With ωB97M-V/SMD//B3LYP-D4 with no outer waters, we obtain for the [MoO₂(H₃SiO₄)(OH)(H₂O)₂] species in an aqueous medium (distorted octahedral, singlet, ligand bound by 1 O, protonated at O ×3; ligand, in any protonation state: silicate) an IAO-derived charge on the molybdenum atom of 1.89 e, a total IAO charge on coordinated H₃SiO₄ of -0.42 e, a mean IAO partial charge on the H₂O ligands of 0.08 e, a net IAO charge on coordinated hydroxide of -0.41 e, a ⟨q_IAO(O_oxo)⟩ of -0.61 e and a max q_IAO(H) of 0.433 e.
Calculations on the reaction Hf(Me2amd)* + F* + H(Me2amd)(g) → Hf(Me2amd)2* + HF(g) (Me2amd = N,N'-dimethylacetamidinate) at a top Hf atom (originally bonded to 5 F and 1 O) on amorphous-phase HfO₂, θ(F) = 6.7 nm⁻² (1.19 nm² cell) with HSE06-D3(BJ)//r²SCAN+rVV10 (remark: not checked against measurements; a state may be metastable; crowded by its periodic images; one patch of a glass that a learned potential made; the surface is metastable, as it has a lower form) yield a ΔE_rxn for the ligand-uptake step of 0.04 eV.
Calculations on an O atom (neighbours Ga at 1.88 Å (which has 4 O), Zn at 2.01 Å (4 O), Zn at 2.02 Å (4 O), Zn at 2.14 Å (4 O)) in amorphous InGaZnO4 of low density (5.24 g/cm³) (defect-free, quenched sample 8) with r2SCAN (remark: not checked against measurements; a learned potential made the glass) yield an initial-state O 1s core-level shift (CLS) from the mean O binding energy in the defect-free film of 0.24 eV.
With PBEsol ΔSCF on r²SCAN+rVV10 geometries, we obtain for a C atom (bonded to 2 H, N and C; one of 2 alike) of intact adsorbed SiH3(NEt2) on adsorbate-free Si(100) with buckled Si-Si dimers in a p(2×2) arrangement (coverage 0.85 per nm²) (remark: not checked against measurements; at best metastable, as a reacted form is lower) a core-level C 1s binding-energy shift (relative to C bonded to 2 H, N and C in gaseous SiH3(NEt2)) of -0.50 eV.
Calculations on an oxygen–vacancy defect pair (O_N–V_N) in sinoite (disilicon dinitride oxide) (charge +1, spin 1/2, about C1 symmetry, nucleus: O with 2 Si at 1.61 to 1.64 Å, 1.61 Å from the atom with the most spin) with r²SCAN on HSE06 geometries (remark: this charge is never the stable one) yield a CQ(¹⁷O) of -4.67 MHz and a N↑ − N↓ in the atom's Voronoi cell of 0.070 electrons.
With RPBE, we obtain for Ir_1 on Mo(211) (remark: the same calculation in r2SCAN+rVV10 missed its lab check on metal adatoms) an adsorption energy relative to the free atom (negative = bound) of -6.790 eV.
Calculations on the gas-phase reaction Si(CH3)3(OC(CF3)(CHC(CF3)(O))) → Si(CH3)2(OC(CF3)(CHC(CF3)(O))) + CH3 with RPBE//PBE0-D3(BJ) yield a reaction enthalpy ΔrH at T = 298 K of 131.0 kJ/mol.
Calculations on the aqueous cleavage of the Si-O bond of Si(OH)2-O in the ring Si(OH)2O(Si(OH)2O) (a cluster model of strained SiO2) by HF (3 further explicit waters, etchant at 1 mol/L, associative path) with LC-ωPBE-D3(BJ)/SMD//B3LYP-D4 (remark: this method missed its lab check) yield a G(reactant complex) − G(separated reactants) at 25 °C of 11.8 kJ/mol, a ΔG‡(TS1) vs. separated reactants (Si–F formation + H transfer, 25 °C) of 28.2 kJ/mol, a ΔG of the adduct intermediate with respect to the separate reactants at 25 °C of -17.0 kJ/mol and a product-complex free energy at 25 °C, referenced to the free reactants of -87.6 kJ/mol.